DFT results

When Pb6S3Se2Te (space group P3m1) is calculated with DFT-r2SCAN, the formation enthalpy is -0.52 eV atom⁻¹.
When TaNb2WP4 (space group Pmm2) is calculated with r²SCAN+SOC, the formation enthalpy is -0.91 eV atom⁻¹.
We ran DFT-r2SCAN on InCuNi (space group Imma) and found that its formation enthalpy is 0.02 eV atom⁻¹.
We ran DFT-PBEsol on Au3Ag3O4 (space group R-3m) and found that its formation enthalpy is 0.00 eV atom⁻¹.
When Sn2ReZrS8 (space group C2/m) is calculated with DFT (LDA), the formation enthalpy is -0.80 eV atom⁻¹.
We ran AM05 on ZnMg3Se4 (space group P4/mmm) and found that its formation enthalpy is -1.04 eV atom⁻¹.
When Al5P2Sb3 (space group C2) is calculated with DFT-r2SCAN, the formation enthalpy is -0.42 eV atom⁻¹.
We ran PBEsol+D3(BJ) on Ba4P2O (space group Cmce) (remark: doubtful: it includes the strain energy of another functional's geometry) and found that its formation enthalpy is -1.54 eV atom⁻¹.